First-principles data

With rev-vdW-DF2, we obtain for the TiI3/TiSi(210) adsorption system (Si-terminated surface, crystal axes chosen so that b < c < a) a d(Ti_ads–Si_surf), shortest of 2.51 Å, a shortest adsorbate-surface Ti-Ti bond length of 3.19 Å, a d(I_ads–Ti_surf), shortest of 2.86 Å and a maximum Ti-I bond length within the adsorbate of 2.77 Å.
Calculations on the Si(NH$_2$)$_2$(OH)-NHSiH$_3$ + NH$_3$ reaction in water (Si–N bond breaking, silicon nitride cluster model) (3 additional explicit water molecules, 1 M etchant, associative mechanism) with LC-ωPBE-D3(BJ)/SMD//B3LYP-D4 (remark: this method missed its lab check) yield a complexation free energy at 25 °C (reactant complex minus separated reactants) of 15.4 kJ/mol, a first transition-state free energy referenced to the reactants at infinite separation (silicon–nitrogen bond formation, 25 °C) of 52.4 kJ/mol, a ΔG for forming the first intermediate, an adduct, from the separate reactants at 25 °C of 45.9 kJ/mol, a Gibbs free energy of the second transition state (H transfer) relative to the separated reactants at 25 °C of 84.3 kJ/mol, a relative Gibbs energy of the adduct INT2 (25 °C, separated reactants as zero) of 84.2 kJ/mol and a ΔG(INT3, adduct) vs. separated reactants at 25 °C of 69.9 kJ/mol.
Calculations on a Cl atom (bonded to Hf of the surface; accepting an H bond from O) of reacted SiCl4 (split into Cl3Si (on Hf and O) and Cl (on Hf)) on hydroxylated monoclinic HfO2(-111), with 2.3 terminal OH and 2.3 bridging OH per nm² (coverage 0.76 per nm²) with PBEsol ΔSCF on r2SCAN+rVV10 geometries (remark: not checked against measurements; other products may be lower) yield a ΔBE(Cl 2p3/2) vs. Cl bonded to Si in SiCl$_4$(g) of -3.89 eV.
With DD-r2SCAN, we obtain for the point defect $\mathrm{Sb_{Ga}}$ in β-Ga$_2$O$_3$ [C2/m] (most stable geometry for each charge state) (remark: not checked against measurements) a lowest principal value of the force dipole tensor at defect charge q = 0 (positive when it dilates the crystal) of 14.7 eV, an intermediate eigenvalue of the elastic dipole tensor in charge state 0 (positive for lattice expansion) of 20.1 eV and an elastic dipole tensor, max. principal value (q = 0, > 0 for expansion) of 20.8 eV.